Calculated properties

monoclinic (P21/c) ZrO2 with Ba on 3.12% of the cation sites and compensating vacancies on 1.56% of the O sites, clamped to the polar phase's (001) plane at -2% biaxial strain, in its own lowest orientation, one quasi-random Zr31BaO63 cell by HSE06 on r2SCAN+rVV10 geometries (remark: not checked against measurements) -> theoretical band-gap energy (counting any defect levels) 5.31 eV